DFT results

Compound & Space group & Functional & Result \\
\hline
monoclinic InGeF$_{5}$ & C2/m & r2SCAN+rVV10 & number of electrons in occupied 4p states per Ge atom 0.7; Ge 4p-band center vs. VBM (occupied states) -4.46 eV; number of electrons in occupied 2p states per F atom 5.6; F 2p-band center vs. VBM (occupied states) -3.64 eV \\
tetragonal Zn$_{4}$Cu$_{2}$Pt & I4/mmm & r2SCAN meta-GGA & number of electrons in occupied 5d states per Pt atom 9.3; occupied Pt 5d band center relative to the Fermi level -4.27 eV; number of electrons in occupied 3d states per Cu atom 9.8; occupied Cu 3d band center relative to the Fermi level -3.35 eV; number of electrons in occupied 3d states per Zn atom 10; occupied Zn 3d band center relative to the Fermi level -7.86 eV \\
monoclinic TcBaO$_{4}$Br & C2/m & r2SCAN+rVV10 & number of electrons in occupied 5p states per Ba atom 5.9; Ba 5p-band center vs. VBM (occupied states) -11.48 eV; number of electrons in occupied 4d states per Tc atom 4.2; Tc 4d-band center vs. VBM (occupied states) -6.43 eV; number of electrons in occupied 2p states per O atom 4.7; O 2p-band center vs. VBM (occupied states) -4.12 eV \\
Ca2GaSnN & P21/m & r2SCAN meta-GGA & number of electrons in occupied 5p states per Sn atom 3.5; occupied Sn 5p band center relative to the Fermi level -2.24 eV; number of electrons in occupied 2p states per N atom 4.6; occupied N 2p band center relative to the Fermi level -3.22 eV \\
tetragonal ordered Mg$_{0.5}$Zn$_{0.5}$Pd$_{3}$ & P4/mmm & r2SCAN meta-GGA & number of electrons in occupied 4d states per Pd atom 9.4; occupied Pd 4d band center relative to the Fermi level -2.60 eV; number of electrons in occupied 3d states per Zn atom 10; occupied Zn 3d band center relative to the Fermi level -6.96 eV \\
La3Ge2S8Cl & C2/c & r2SCAN meta-GGA & number of electrons in occupied 5d states per La atom 1.6; number of electrons in occupied 4f states per La atom 0.2; La 4f-band center vs. VBM (occupied states) -1.37 eV; number of electrons in occupied 4s states per Ge atom 1.2; Ge 4s-band center vs. VBM (occupied states) -9.83 eV; number of electrons in occupied 4p states per Ge atom 2.2 \\
B1 neptunium monoarsenide & - & r2SCAN meta-GGA & number of electrons in occupied 6d states per Np atom 2.2; number of electrons in occupied 5f states per Np atom 4.1; occupied Np 5f band center relative to the Fermi level -0.94 eV; number of electrons in occupied 4s states per As atom 1.4; occupied As 4s band center relative to the Fermi level -10.50 eV; number of electrons in occupied 4p states per As atom 3.6 \\
monoclinic KTeO$_{2}$F & P2$_{1}$/c & r2SCAN meta-GGA & number of electrons in occupied 3p states per K atom 6.0; K 3p-band center vs. VBM (occupied states) -11.15 eV; number of electrons in occupied 5s states per Te atom 1.3; Te 5s-band center vs. VBM (occupied states) -7.73 eV; number of electrons in occupied 5p states per Te atom 1.9; Te 5p-band center vs. VBM (occupied states) -3.79 eV \\
TiMoZn4 & F-43m & r2SCAN meta-GGA & number of electrons in occupied 3d states per Ti atom 3.2; occupied Ti 3d band center relative to the Fermi level -1.05 eV; number of electrons in occupied 4d states per Mo atom 5.9; occupied Mo 4d band center relative to the Fermi level -1.34 eV; number of electrons in occupied 3d states per Zn atom 9.9; occupied Zn 3d band center relative to the Fermi level -7.43 eV \\
tetragonal Rh$_{2}$MgSc & P4/mmm & r2SCAN meta-GGA & number of electrons in occupied 3d states per Sc atom 1.8; occupied Sc 3d band center relative to the Fermi level -2.48 eV; number of electrons in occupied 4d states per Rh atom 8.6; occupied Rh 4d band center relative to the Fermi level -2.22 eV \\
orthorhombic SnGa$_{3}$Mg$_{3}$ & Cmmm & r2SCAN meta-GGA & number of electrons in occupied 4s states per Ga atom 1.5; occupied Ga 4s band center relative to the Fermi level -5.85 eV; number of electrons in occupied 4p states per Ga atom 2.5; occupied Ga 4p band center relative to the Fermi level -3.22 eV; number of electrons in occupied 5s states per Sn atom 1.6; occupied Sn 5s band center relative to the Fermi level -7.35 eV \\
In5Ga6Sn & C2/m & r2SCAN meta-GGA & number of electrons in occupied 4p states per Ga atom 1.8; occupied Ga 4p band center relative to the Fermi level -3.71 eV; number of electrons in occupied 5s states per Sn atom 1.5; occupied Sn 5s band center relative to the Fermi level -6.49 eV; number of electrons in occupied 5p states per Sn atom 2.2; occupied Sn 5p band center relative to the Fermi level -3.54 eV \\